DFT-HSE06 predicts that NiAg2CuSn4 [C2/m] has a computed bandgap of 0.0 eV. WC gives PtAgCuAl [Pmmm, No. 47] ([010]–[100] shear strain: +2.25%) a mean density of states in a window of roughly ±0.2 eV centred on EF of 0.377 states/eV per atom and a Fermi-surface average of vF of 6.983 10⁵ m/s.